Computed values

crystal & case & method & remark & low-frequency dielectric constant for E ⊥ c, clamped cell & c-axis static dielectric constant, strain-clamped \\
\hline
Zn$_{0.67}$Mg$_{0.33}$O (wurtzite), Sc content 4.17% of cation sites, compensating cation vacancies 2.08% of cation sites & fully relaxed, single Zn$_{29}$Mg$_{16}$Sc$_2$O$_{48}$ SQS & r²SCAN+rVV10 & not checked against measurements & 7.25 & 9.94 \\
wurtzite GaN with Lu on 8.33% of the cation sites & (0001) film at -3% biaxial strain, one quasi-random Ga44Lu4N48 cell & DFT-PBEsol & not checked against measurements & 9.76 & 11.17 \\